{"compound": "NpHO", "space_group": "R-3m, #166", "method": "r²SCAN shifted to the HSE06 gap", "RI at 589 nm (polarization ⊥ c)": 3.72, "refractive index along the c axis at 589 nm": 4.02}
{"compound": "AgGeBO4", "space_group": "I-4, #82", "method": "r²SCAN shifted to the HSE06 gap", "RI at 589 nm (polarization ⊥ c)": 1.80, "refractive index along the c axis at 589 nm": 1.77}
{"compound": "SrMnOSe", "space_group": "P21/m, #11", "method": "r²SCAN shifted to the HSE06 gap", "refractive index at 589 nm in a direction 56° from the a axis": 2.15, "refractive index at 589 nm at 27° to the c axis": 2.24, "refractive index along the b axis at 589 nm": 2.29}
{"compound": "AgMnPaS4", "space_group": "Imma, #74", "method": "r²SCAN shifted to the HSE06 gap", "real part of the refractive index for E ∥ a at 589 nm": 3.12, "refractive index along the b axis at 589 nm": 3.26, "refractive index along the c axis at 589 nm": 3.46}
{"compound": "Y2CrS4", "space_group": "Pca21, #29", "method": "r²SCAN shifted to the HSE06 gap", "real part of the refractive index for E ∥ a at 589 nm": 3.72, "refractive index along the b axis at 589 nm": 2.56, "refractive index along the c axis at 589 nm": 2.82}
{"compound": "BaUO4 (barium monouranate)", "space_group": "Pbcm, #57", "method": "r²SCAN shifted to the HSE06 gap", "real part of the refractive index for E ∥ a at 589 nm": 2.09, "refractive index along the b axis at 589 nm": 2.05, "refractive index along the c axis at 589 nm": 2.06}
{"compound": "CdGa2I6", "space_group": "R3, #146", "method": "r²SCAN+rVV10 shifted to the HSE06 gap", "RI at 589 nm (polarization ⊥ c)": 2.44, "refractive index along the c axis at 589 nm": 2.34}
{"compound": "CaAg5SbO6", "space_group": "P-31c", "method": "r²SCAN shifted to the HSE06 gap", "RI at 589 nm (polarization ⊥ c)": 2.60, "refractive index along the c axis at 589 nm": 2.54}
{"compound": "Cs2KGa9", "space_group": "I-4m2", "method": "r²SCAN shifted to the HSE06 gap", "RI at 589 nm (polarization ⊥ c)": 4.52, "refractive index along the c axis at 589 nm": 5.87}
{"compound": "Li3V2O2(PO4)2", "space_group": "P-1", "method": "r²SCAN+U shifted to the HSE06 gap", "refractive index at 589 nm in a direction 22° from the b axis": 1.81, "refractive index at 589 nm in a direction 25° from the a axis": 1.85, "refractive index at 589 nm at 6° to the c axis": 3.00}
{"compound": "K2BiUO6", "space_group": "P4/m, #83", "method": "r²SCAN shifted to the HSE06 gap", "RI at 589 nm (polarization ⊥ c)": 2.33, "refractive index along the c axis at 589 nm": 2.37}
{"compound": "MgNiO2", "space_group": "P4/mmm, #123", "method": "r²SCAN+U shifted to the HSE06 gap", "RI at 589 nm (polarization ⊥ c)": 2.00, "refractive index along the c axis at 589 nm": 2.01}
{"compound": "BaReH9 (barium rhenium hydride)", "space_group": "Cmcm, #63", "method": "r²SCAN shifted to the HSE06 gap", "real part of the refractive index for E ∥ a at 589 nm": 1.94, "refractive index along the b axis at 589 nm": 1.95, "refractive index along the c axis at 589 nm": 1.98}
{"compound": "K3Mg2SnCl9", "space_group": "P-3m1, #164", "method": "r²SCAN+rVV10 shifted to the HSE06 gap", "RI at 589 nm (polarization ⊥ c)": 1.79, "refractive index along the c axis at 589 nm": 1.82}
{"compound": "KCe2PaO6(O2)", "space_group": "P2/m, #10", "method": "r²SCAN shifted to the HSE06 gap", "refractive index at 589 nm at 15° to the c axis": 2.21, "refractive index along the b axis at 589 nm": 2.28, "refractive index at 589 nm in a direction 17° from the a axis": 2.30}
{"compound": "Li4SnSe4", "space_group": "Pnma, #62", "method": "r²SCAN shifted to the HSE06 gap", "real part of the refractive index for E ∥ a at 589 nm": 2.31, "refractive index along the b axis at 589 nm": 2.41, "refractive index along the c axis at 589 nm": 2.48}
{"compound": "RbSb(PO4)2", "space_group": "P-3, #147", "method": "r²SCAN shifted to the HSE06 gap", "RI at 589 nm (polarization ⊥ c)": 1.61, "refractive index along the c axis at 589 nm": 1.66}
{"compound": "Cs4PCl", "space_group": "R-3m, #166", "method": "r²SCAN+rVV10 shifted to the HSE06 gap", "RI at 589 nm (polarization ⊥ c)": 1.35, "refractive index along the c axis at 589 nm": 1.84}
{"compound": "MgAm2VO6", "space_group": "C2/m", "method": "r²SCAN+U shifted to the HSE06 gap", "refractive index n for 589 nm light polarised almost normal to the a–b plane": 2.55, "refractive index along the b axis at 589 nm": 2.70, "refractive index at 589 nm in a direction 8° from the a axis": 2.94}
{"compound": "HgScCl3", "space_group": "R-3", "method": "r²SCAN+rVV10 shifted to the HSE06 gap", "RI at 589 nm (polarization ⊥ c)": 2.11, "refractive index along the c axis at 589 nm": 2.05}
{"compound": "RbCoRuCl6", "space_group": "C2, #5", "method": "r²SCAN+U+rVV10 shifted to the HSE06 gap", "refractive index at 589 nm at 11° to the c axis": 1.84, "refractive index at 589 nm in a direction 11° from the a axis": 1.94, "refractive index along the b axis at 589 nm": 1.98}
{"compound": "Ba7H12At2", "space_group": "P-6, #174", "method": "r²SCAN shifted to the HSE06 gap + spin-orbit coupling", "RI at 589 nm (polarization ⊥ c)": 2.15, "refractive index along the c axis at 589 nm": 2.13}
{"compound": "NOF", "space_group": "P212121", "method": "r²SCAN+rVV10 shifted to the HSE06 gap", "real part of the refractive index for E ∥ a at 589 nm": 1.67, "refractive index along the b axis at 589 nm": 1.76, "refractive index along the c axis at 589 nm": 1.47}
{"compound": "gamma-diantimony trioxide", "method": "r²SCAN shifted to the HSE06 gap", "real part of the refractive index for E ∥ a at 589 nm": 2.24, "refractive index along the b axis at 589 nm": 2.23, "refractive index along the c axis at 589 nm": 2.21, "observed": "Sb2O3 (phase not stated): refractive index = 2.087; Sb2O3 (senarmontite): refractive index = 2.087 (at 589 nm, natural mineral)"}